Computed values

When a (100)-oriented surface of Cu₂TlSe₂ (I4/mmm, tetragonal) (5.7-Å-thick slab) is calculated with DFT-PBEsol, the density of electronic states g(E) within roughly 0.2 eV on either side of the Fermi level is 0.523 states/eV per atom.
We ran WC on a (110)-oriented surface of B2 RhIn (11.3-Å-thick slab) and found that its density of electronic states g(E) within roughly 0.2 eV on either side of the Fermi level is 0.406 states/eV per atom.
When the (010) surface of WMo (Cmmm) (9.0 Å film) is calculated with optB88-vdW, the density of electronic states g(E) within roughly 0.2 eV on either side of the Fermi level is 0.910 states/eV per atom.
When a (100)-oriented surface of WCoSi (Pnma, orthorhombic) (9.0-Å-thick slab) is calculated with DFT-PBEsol, the density of electronic states g(E) within roughly 0.2 eV on either side of the Fermi level is 0.934 states/eV per atom.
When VCo₃ (I4/mmm, tetragonal) is calculated with DFT (LDA), the density of electronic states g(E) within roughly 0.2 eV on either side of the Fermi level is 1.254 states/eV per atom, the mean carrier speed at the Fermi energy is 2.163 10⁵ m/s, the spin polarisation in the vicinity of the Fermi level is -5.29 % and the largest on-site spin moment is 0.728 Bohr magnetons.
When the (001) surface of rock-salt InN (Fm-3m) (11.6 Å film) is calculated with DFT-PBE (remark: doubtful), the density of electronic states g(E) within roughly 0.2 eV on either side of the Fermi level is 0.068 states/eV per atom.
When a (110)-oriented surface of Fe₅Co₄Ni (P4/mmm, tetragonal) (7.9-Å-thick slab) is calculated with DFT-r2SCAN, the density of electronic states g(E) within roughly 0.2 eV on either side of the Fermi level is 0.453 states/eV per atom, the spin polarisation in the vicinity of the Fermi level is -47.47 % and the largest on-site spin moment is 3.138 Bohr magnetons.
When a slab model of the (001) surface of AuSn₄ (thickness ≈ 10 Å, Pb substituted for the outermost Sn) is calculated with DFT-PBE, the density of electronic states g(E) within roughly 0.2 eV on either side of the Fermi level is 0.506 states/eV per atom.
We ran DFT-PBEsol on W₂B (I4/mcm, tetragonal) and found that its density of electronic states g(E) within roughly 0.2 eV on either side of the Fermi level is 0.583 states/eV per atom.
When a (112̄0)-oriented surface of TiHfCN (R3m, rhombohedral) (7.8-Å-thick slab) is calculated with vdW-DF-cx, the density of electronic states g(E) within roughly 0.2 eV on either side of the Fermi level is 0.285 states/eV per atom.
When the (100) surface of orthorhombic PtSi (Pnma) (5.6 Å film) is calculated with DFT-PBEsol, the density of electronic states g(E) within roughly 0.2 eV on either side of the Fermi level is 0.573 states/eV per atom.
When a (010)-oriented surface of PtNiGeSi (Pmc2₁, orthorhombic) (17.7-Å-thick slab) is calculated with DFT-PBEsol, the density of electronic states g(E) within roughly 0.2 eV on either side of the Fermi level is 0.401 states/eV per atom.
When a slab model of the (100) surface of TiIrSi₂ (about 8 Å thick, orientation given in the ordered crystal's axes, with platinum in place of the outermost iridium) is calculated with DFT-PBE, the density of electronic states g(E) within roughly 0.2 eV on either side of the Fermi level is 0.578 states/eV per atom.
When In₂NAs (P3m1, trigonal) is calculated with DFT-PBEsol, the density of electronic states g(E) within roughly 0.2 eV on either side of the Fermi level is 0.190 states/eV per atom and the mean carrier speed at the Fermi energy is 3.884 10⁵ m/s.
We ran DFT-r2SCAN on a (110)-oriented surface of Ru₂Pt (C2/m, monoclinic) (10.4-Å-thick slab) and found that its density of electronic states g(E) within roughly 0.2 eV on either side of the Fermi level is 1.300 states/eV per atom.
We ran rev-vdW-DF2 on the (111) surface of Ag (Fm-3m) (9.4 Å film) and found that its density of electronic states g(E) within roughly 0.2 eV on either side of the Fermi level is 0.305 states/eV per atom.
When WMoC (I4̄m2, tetragonal) is calculated with DFT-PBE, the density of electronic states g(E) within roughly 0.2 eV on either side of the Fermi level is 0.424 states/eV per atom, the polycrystalline shear modulus in the Voigt-Reuss-Hill approximation is 178.7 GPa, the modulus of elasticity (Hill average) is 446.2 GPa, the elastic constant C11 is 657.5 GPa, the elastic constant C12 is 108.4 GPa and the elastic constant C13 is 164.5 GPa.
When MnP-type NiGe is calculated with DFT (LDA), the density of electronic states g(E) within roughly 0.2 eV on either side of the Fermi level is 0.297 states/eV per atom.
When a (001)-oriented surface of NbO₂ (C2/m, monoclinic) (18.9-Å-thick slab) is calculated with DFT-PBEsol, the density of electronic states g(E) within roughly 0.2 eV on either side of the Fermi level is 0.381 states/eV per atom.
We ran DFT (LDA) on a slab model of the (100) surface of PaSb₂ (thickness ≈ 9 Å, Pb substituted for the outermost Sb) and found that its density of electronic states g(E) within roughly 0.2 eV on either side of the Fermi level is 2.086 states/eV per atom and its largest on-site spin moment is 0.000 Bohr magnetons.
When a (001)-oriented surface of LaNiBN (P4/nmm, tetragonal) (7.4-Å-thick slab) is calculated with vdW-DF2, the density of electronic states g(E) within roughly 0.2 eV on either side of the Fermi level is 0.549 states/eV per atom.
We ran DFT-PBEsol on a (0001)-oriented surface of Hf₃Sb (P6₃/mmc, hexagonal) (10.3-Å-thick slab) and found that its density of electronic states g(E) within roughly 0.2 eV on either side of the Fermi level is 0.756 states/eV per atom.
We ran DFT-PBEsol on a (111) film of Sc3Al (about 10 Å thick) and found that its density of electronic states g(E) within roughly 0.2 eV on either side of the Fermi level is 1.544 states/eV per atom.
When the (11-20) surface of CdSnP2 (R3m) (6.3 Å film) is calculated with PBE+D3(BJ) (remark: doubtful), the density of electronic states g(E) within roughly 0.2 eV on either side of the Fermi level is 0.184 states/eV per atom.